{"compound": "Ga₂O₃ (amorphous)", "system": "Ga atom (neighbours O at 1.85, 1.85, 1.92, 1.93 and 2.14 Å; nearest metal Ga at 2.93 Å; 4.98 Å from the defect) at an O vacancy holding one H (charge 0; as H on metal; the missing O was bonded to 3 Ga; nearest metals Ga at 1.7 Å, Ga at 1.8 Å, Ga at 1.9 Å, Ga at 3.3 Å and Ga at 3.3 Å)", "method": "r2SCAN", "remark": "not checked against measurements; a learned potential made the glass; this method's Ga and In couplings were 30 to 70% too small in two measured radicals; the isotropic part lacks core polarization; this form is never the stable one in HSE06", "a_iso for ⁶⁹Ga [MHz]": 67.8, "smallest-magnitude principal component of the ⁶⁹Ga HFC tensor [MHz]": 66.1, "principal ⁶⁹Ga hyperfine coupling constant of intermediate magnitude [MHz]": 66.3, "gallium-69 principal hyperfine parameter A of largest magnitude [MHz]": 71.2}